Formula	Symmetry	System	Functional	Remark	Result
TiSnO₄	Cmmm, #65	-	DFT (PBEsol)	-	volume 11.3 Å³ per atom
AlSb	-	(111) biaxial strain, ε∥ = +2%, ε⊥ = 0	DFT (PBEsol)	-	energy relative to the unstrained cell 8.940 meV/atom; mean in-plane stress, positive in tension 2.432 GPa
TlAsF6	R-3	-	G0W0+BSE	-	binding energy of the lowest direct exciton 2.465 eV; energy of the lowest bright exciton 7.127 eV; refractive index at 589 nm with excitons 1.585
HfBC	P6₃/mmc, #194	-	r2SCAN meta-GGA	-	resistivity from phonons at 300 K (in the basal plane) 21.94 μΩ cm; resistivity from phonons at 300 K (along c) 22.51 μΩ cm; electron-phonon coupling constant λ 1.174; electrons' mean free path at 300 K 3.573 nm
BaSr2ZnSi2O8	P-3m1	-2.25% biaxial strain in the (11-20) plane	rigid-ion Morse (force field)	-	volume 13.1 Å³ per atom
Sc2AuZn	P4/mmm	-	DFT (PBEsol)	-	formation energy -0.63 eV per atom
Cs₃At₂IBr₃Cl₃	Cm, #8	-	r2SCAN meta-GGA	without LO-TO splitting	highest zone-center phonon frequency 234 cm⁻¹
Mo2TiS5Se	Cm	-	r2SCAN+rVV10	-	mean distance from the Mo site to its 6 nearest neighbours 2.456 Å
InGa₃PSb₂As	Pmm2, #25	under uniaxial strain of -2% in the [001] direction	HSE06 hybrid DFT	-	lattice constant a 4.252 Å; lattice constant b 8.459 Å; lattice constant c 5.855 Å; density 5.310 g/cm³; mean distance to the nearest neighbour 2.509 Å; shortest distance from P to its first shell of neighbours 2.425 Å
EuLa₂O₄I	P4/mmm, #123	-	DFT (PBEsol)	-	density 6.579 g/cm³; mean distance to the nearest neighbour 2.473 Å; lattice constant a 4.051 Å; lattice constant c 9.545 Å; mean distance from the La site to its 4 nearest neighbours 2.270 Å
PtLiAgSb	F-43m	-	HISS+SOC	-	density of states within about 0.2 eV of the Fermi level 0.258 states/eV per atom; mean Fermi velocity 9.316 10⁵ m/s
Hf2SnS3Se3	P3m1	+3% biaxial strain in the (0001) plane, other dimensions held	B3LYP+SOC	-	theoretical band gap 1.32 eV